DFT results

Crystal  Case  Theory  Remark  Mean absolute ⁶⁷Zn quadrupolar coupling constant C_Q over 23 sites where that atom is Zn [MHz]  Smallest magnitude of C_Q = e²qQ/h for ⁶⁷Zn among 23 sites where the species is Zn [MHz]  Highest absolute value of C_Q(⁶⁷Zn) across 23 Zn-occupied sites [MHz]  1σ width of the distribution of zinc-67 quadrupolar coupling (C_Q) magnitudes over 23 Zn sites [MHz]  Mean ⁶⁷Zn abs(C_Q), 4 sites bonded to 2 O [MHz]  Mean ⁶⁷Zn abs(C_Q), 18 sites bonded to 3 O [MHz]
amorphous gallium-zinc oxide (1:1 Ga:Zn)  metal with a share of the trapped electrons at an O vacancy holding one H (charge -1; with two electrons trapped on metals)  r²SCAN  such values missed their lab check; a learned potential made the glass; some sites may ionize in a larger cell; some sites aren't minima in HSE06; some sites include a lasting rearrangement of the glass  28.1  14.1  54.0  10.6  44.5  23.8